First-principles data

| Crystal | Space group | Case | Method | Remark | Result | experimental value |
|---|---|---|---|---|---|---|
| FeB-type zirconium monogermanide | - | (110)-oriented surface, 5.1 Å film | DFT (r2SCAN) | - | E_vac − E_F 4.04 eV | - |
| delta′-niobium(III) nitride | - | As replacing Nb (As_Nb), 1 in 24 | DFT (r2SCAN) | - | energy of substitution 5.55 eV | - |
| BiSb2Sc4 | I-42d | neutral H interstitial (H_i), 28-atom cell, from the pure elements | PET-OMat-S (machine-learned potential) | - | formation energy E_f -0.24 eV | - |
| YSc2PtGa3Ge2 | Amm2 | - | DFT (PBEsol) | - | K_0 100 GPa | - |
| PbO | Pnma | sheet, 4 layers | rev-vdW-DF2 | - | electron affinity (EA) 2.94 eV | - |
| dicadmium stannate | Pbam | Sc replacing Sn (Sc_Sn), 1 in 4 | DFT (LDA) | - | net μ_spin per cell 0.968 μB; maximum site-projected spin moment 0.100 μB | - |
| BaPb3S3Se | I4/mmm | - | DFT (PBEsol) | - | V/N 28.0 Å3/atom | - |
| Pb7S5Se2 | R-3m | neutral Pb vacancy (site 3 of 4), 42-atom cell, from the pure elements | DFT (PBEsol) | - | formation energy E_f 2.16 eV | - |
| ordered OsSbTe0.75S0.25 | P1 | - | hybrid DFT (HSE06) | doubtful: two programs disagree under PBEsol | formation energy per atom -0.25 eV atom⁻¹ | - |
| InLaO | P4/nmm | - | r2SCAN+D4 | doubtful | average DOS within approximately ±0.2 eV of the Fermi level 0.434 states/eV per atom | - |
| Li2Na3O5Sb | Cm | - | MACE-MPA-0 (machine-learned potential) | - | V/N 12.6 Å3/atom | - |
| cobalt metal | P6/mmm | (0001)-oriented surface, 5.6 Å film | HISS | doubtful: the cells may be in different spin or electronic states, so their differences needn't come from the stated change | E_vac − E_F 4.22 eV | Co (P63/mmc): work function = 5.2 eV (single crystal, (0001) face, angle-resolved photoemission) |